First-principles data

Cd3Hg2STe4 (space group R3m), (11-20) surface, 6.8 Å film; r²SCAN; ionization energy: 5.42 eV
ordered Hf0.25Zr0.75Zn2 (space group P3m1, No. 156), neutral Zr vacancy (next to 1 Hf, 12 Zn and 3 Zr), relative to the pure elements, supercell of 36 atoms; PET-MAD-S 1.6 (machine-learned potential); ΔEf: 1.98 eV
Mg2AuAg (space group Fm-3m, No. 225), (110) facet, 13.9 Å thin film; TM; density of states within about 0.2 eV of the Fermi energy: 0.334 states/eV per atom
ZrCrGe (space group P-62m, No. 189), (10-10) facet, 17.5 Å thin film; r²SCAN (remark: doubtful: it includes the strain energy of another functional's geometry); surface formation energy: 2.27 J m-2